Rb2NaUI6 in P21/c | r2SCAN+U | energy above the convex hull: 8 meV atom⁻¹ | mass density: 4.39 g cm⁻³
PuOsGeH2 in Cmcm | r2SCAN | unsigned on-site spin magnetic moment (Pu, w/ SOC): 4.12 μ_B